{"compound": "WIrRh2", "space_group": "Cmcm", "method": "PBEsol", "density of states within about 0.4 eV of the Fermi level [states/eV per atom]": 0.669, "shear modulus (Hill average) [GPa]": 176.7, "Young's modulus (Hill average) [GPa]": 452.5, "highest zone-centre vibration of the computed cell [cm⁻¹]": 243.2, "energy of mixing from WIr3 and WRh3 in the P63/mmc structure [meV/atom]": -6.568, "Poisson's ratio (Hill average)": 0.280}
{"compound": "Cs5AuO2S", "space_group": "P4/mmm", "method": "LDA", "remark": "without LO-TO splitting", "top optical phonon [cm⁻¹]": 615}
{"compound": "ordered RbBr0.75I0.25", "space_group": "Cmmm", "method": "LC-ωPBE", "bulk modulus [GPa]": 12}
{"compound": "KHfF5", "space_group": "Immm", "method": "BLYP+U", "lowest optical phonon at the zone centre (negative if imaginary) [cm⁻¹]": 43.91, "mean electronic relative permittivity": 1.858, "long-wavelength refractive index (mean over directions)": 1.363}